DFT results

With PBEsol on HSE06 geometries, we obtain for Ir substituting for Al in aluminum nitride (charge -1, spin 3/2, about C3v symmetry, nucleus: Al with 4 N at 1.85 to 1.90 Å, 3.2 Å from the atom with the most spin, mean of 3 alike) (remark: the isotropic part lacks core polarization) a ²⁷Al isotropic hyperfine coupling constant of 3.32 MHz and an axial part b of the aluminum-27 hyperfine interaction (A∥ = A_iso + 2b) of 0.48 MHz. With DFT-HSE06, we obtain for a La–La defect pair (La_Al–La_Al) in alpha-aluminum oxide (charge +1, spin 1/2, about C1 symmetry, nucleus: Al with 6 O at 1.81 to 1.97 Å, 1.97 Å from the atom with the most spin) (remark: the isotropic part lacks core polarization) a ²⁷Al isotropic hyperfine coupling constant of -9.13 MHz and an axial part b of the aluminum-27 hyperfine interaction (A∥ = A_iso + 2b) of 2.20 MHz.